DFT results

crystal & symmetry & functional & result \\
\hline
Cd2BiSbO6 & R-3 & r2SCAN & static permittivity 44.4 \\
ZrV2C2 & R-3m & HSE06 & bulk modulus 234 GPa \\
RhAg4 & I4/m & r2SCAN & lattice constant a 6.361 Å; lattice constant c 4.070 Å; density 10.78 g/cm³; mean distance to the nearest neighbour 2.830 Å; shortest distance from Rh to its first shell of neighbours 2.844 Å; longest distance from Rh to its first shell of neighbours 2.853 Å \\
Ca5Te3SSe & Cm & r2SCAN & volume 29.2 Å³/atom \\